Calculated properties

α-cristobalite SiO2(101) with 4.9 single silanols per nm², band of the O-H stretch of OH bonded to Si (the lower in wavenumber of 2 such; one mode per cell) at the reacting site after the step O-SiMe3* + Si2Cl6 → O-Si(SiCl3)Cl2* + SiMe3Cl (earlier: SiMe3(NMe2) binds at O-H and loses NMe2 as HNMe2; SiCl3 = trichlorosilyl), 1.6 nm² cell / rev-vdW-DF2 (remark: such values missed their lab check in r2SCAN+rVV10; the product may have lower forms) / harmonic wavenumber 3652 cm-1